PBE0-D3(BJ) run on gas-phase reaction Sc(SMe)3 → Sc(SMe)2 + SMe finished: Sc-S distance to the leaving ligand in the reactant = 2.393 Å, total Wiberg-Mayer bond order to the leaving ligand = 0.93, relaxed force constant of the bond that breaks = 162 N/m, Bader charge on the leaving ligand in the reactant = -0.63 e, electronic dissociation energy to unrelaxed fragments = 384 kJ/mol